Computed values

* orthorhombic nickel silicide (NiSi) (Pnma, No. 62), MnP-type structure, axes b < a < c, in biaxial tension in (100), equal strains in the plane, free along its normal: r²SCAN (remark: not checked against measurements; not well converged with the k-mesh, so an early peak may not be real) ideal biaxial strength (first peak of the true stress) 12.9 GPa, engineering biaxial strain at the peak stress 6.7 %, ratio of the ideal strength to the biaxial modulus 0.043
* Ru(CH3)(CO)(a) → Ru(CO)(a) + CH3(a) on the ruthenium (0001) surface: r2SCAN+rVV10//rev-vdW-DF2 (remark: this method puts whole depositions too far uphill) reaction energy (each species adsorbed separately) -0.04 eV
* tetragonal tungsten silicide (WSi2) (I4/mmm, No. 139), freestanding (101) thin film (t = 1.78 nm), 18 atomic layers, both faces Si-terminated and cut 0.99 Å above the next W layer, 300 K, current along [010]: RPBE on rescaled r2SCAN geometries (remark: not checked against measurements) ballistic conductance per width (Fermi level shifted by -0.2 eV) 11.4 G₀/nm, ballistic conductance per width (Fermi level shifted by -0.1 eV) 10.2 G₀/nm, ballistic conductance per width (Fermi level shifted by +0.1 eV) 6.65 G₀/nm, ballistic conductance per width (Fermi level shifted by +0.2 eV) 5.52 G₀/nm
* gas-phase protolysis Co(tmeda)Cl2 + HI → Co(tmeda)ClI + HCl, tmeda: tetramethylethylenediamine: transition-state theory with Eckart tunneling on r2SCAN-D4//ωB97X-D3(BJ) (remark: the same calculation in ωB97M-V missed its lab check on rates) log10 of the rate constant in cm³ molecule⁻¹ s⁻¹ (100 °C, high-pressure limit) -13.2, log10 of the rate constant in cm³ molecule⁻¹ s⁻¹ (200 °C, high-pressure limit) -13.3, log10 of the rate constant in cm³ molecule⁻¹ s⁻¹ (300 °C, high-pressure limit) -13.4, log10 of the rate constant in cm³ molecule⁻¹ s⁻¹ (400 °C, high-pressure limit) -13.4
* gaseous InCl2(NH2), name: amidodichloroindium: binary-encounter-Bethe (BEB) theory on Hartree-Fock orbitals with an ωB97M-V threshold (remark: not checked against measurements) electron-impact ionization rate coefficient (Maxwellian electrons, kT = 2 eV) 2.2e-16 m³/s, electron-impact ionization rate coefficient (Maxwellian electrons, kT = 3 eV) 2.1e-15 m³/s, electron-impact ionization rate coefficient (Maxwellian electrons, kT = 5 eV) 1.5e-14 m³/s, electron-impact ionization rate coefficient (Maxwellian electrons, kT = 10 eV) 8.2e-14 m³/s
* ligand detachment step from RhO(chd)* to chd* + RhO* at the Rh(111) surface, chd: 1,3-cyclohexadiene: rev-vdW-DF2 (remark: DFT didn't follow the whole path) Rh-C distance in the transition state (breaking bond) 2.05 Å, magnitude of the transition state's imaginary frequency (rigid slab) 118 cm-1, net Bader charge on the adsorbate in the transition state -0.50 e, zero-point correction to the forward barrier -0.07 eV
* ZrO2(-111) (monoclinic, hydroxylated, bridging OH at 4.5 nm⁻²), Si atom (in C3H7Cl2Si; bonded to C and 2 Cl, and to 2 O of the surface) of reacted Si(nPr)Cl3 (split into C3H7Cl2Si (on O and Zr) and Cl (on Zr)), coverage 0.75 per nm²: r2SCAN ΔSCF on r2SCAN+rVV10 geometries (remark: not checked against measurements; other products may be lower) core-level Si 2p3/2 binding-energy shift (relative to Si bonded to C and 3 Cl in gaseous Si(nPr)Cl3) -1.63 eV, initial-state part of the Si 2p3/2 shift (relative to Si bonded to C and 3 Cl in gaseous Si(nPr)Cl3) -0.44 eV, final-state (screening) part of the Si 2p3/2 shift (relative to Si bonded to C and 3 Cl in gaseous Si(nPr)Cl3) -1.19 eV
* Si dangling bond (backed by two Si and one O) with added F near the interface of HfO2/nitrided SiO2 on Si(001), 0.4 Å into the Si from interface 1, the upper (001) face of Si against SiO2: HSE (remark: one site in one model; the site was built around H, so may be tight; a lower structure may be missing; not checked against measurements) binding energy (positive if bound) relative to a free F atom (charge 0 before and after) 6.11 eV, binding energy (positive if bound) relative to a free F atom (Fermi level at the VBM of Si) 5.82 eV, binding energy (positive if bound) relative to a free F atom (Fermi level at mid-gap of Si) 6.11 eV, binding energy (positive if bound) relative to a free F atom (Fermi level at the CBM of Si) 6.09 eV